According to GGA-PBEsol, TaNbCo6Al4 (I4/mmm) (-2.25% biaxial strain in the (001) plane) (remark: without LO-TO splitting) has a highest-frequency Γ mode without LO–TO splitting of 431 1/cm.
At the PET-OMAD-S (machine-learned potential) level, AgCu5 (R32) (remark: without LO-TO splitting) shows a highest-frequency Γ mode without LO–TO splitting of 248 1/cm.
At the PET-OMAD-S (machine-learned potential) level, Au5Sn (R32) (at 5 GPa) (remark: without LO-TO splitting) shows a highest-frequency Γ mode without LO–TO splitting of 153 1/cm.
According to GGA-PBEsol, CdZn4SeTe4 (No. 160) (biaxially strained by -1.2% in the (10-10) plane) (remark: without LO-TO splitting) has a highest-frequency Γ mode without LO–TO splitting of 224 1/cm.
According to HSE, Ta2AlC MAX phase (No. 194) (biaxially strained by +1.2% in the (10-10) plane) (remark: without LO-TO splitting) has a highest-frequency Γ mode without LO–TO splitting of 697 1/cm.
According to PET-OMat-S (machine-learned potential), CsZnSbCl6 (No. 149) (remark: without LO-TO splitting) has a highest-frequency Γ mode without LO–TO splitting of 247 1/cm.
According to PET-OMAD-S (machine-learned potential), MgSnTe2 (No. 166) (remark: without LO-TO splitting) has a highest-frequency Γ mode without LO–TO splitting of 242 1/cm.
At the GGA-PBEsol level, MoAu6Zn (No. 123) (remark: without LO-TO splitting) shows a highest-frequency Γ mode without LO–TO splitting of 161 1/cm.
At the GGA-PBEsol level, Cd4Hg2S4TeSe (No. 1) (+4.5% biaxial (001) strain at constant perpendicular cell length) (remark: without LO-TO splitting) shows a highest-frequency Γ mode without LO–TO splitting of 250 1/cm.
At the GGA-PBEsol level, Cs2BeO2 (No. 139) (remark: without LO-TO splitting) shows a highest-frequency Γ mode without LO–TO splitting of 1406 1/cm.
According to optB88-vdW, gamma titanium aluminide (ε_[001] = -1%, uniaxial) (remark: without LO-TO splitting) has a highest-frequency Γ mode without LO–TO splitting of 300 1/cm.
At the MACE-MPA-0 (machine-learned potential) level, YGe3 (Cmcm) (remark: without LO-TO splitting) shows a highest-frequency Γ mode without LO–TO splitting of 206 1/cm.
At the LDA level, LaSeO3Cl (No. 11) (remark: without LO-TO splitting) shows a highest-frequency Γ mode without LO–TO splitting of 828 1/cm.
At the GGA-PBEsol level, CsKRb2Mg4P4 (No. 107) (remark: without LO-TO splitting) shows a highest-frequency Γ mode without LO–TO splitting of 333 1/cm.
According to PET-OMat-S (machine-learned potential), MgScIrSi (No. 216) (remark: without LO-TO splitting) has a highest-frequency Γ mode without LO–TO splitting of 333 1/cm.
At the r²SCAN level, La5YAu4Ag2 (I4mm) (remark: without LO-TO splitting) shows a highest-frequency Γ mode without LO–TO splitting of 128 1/cm.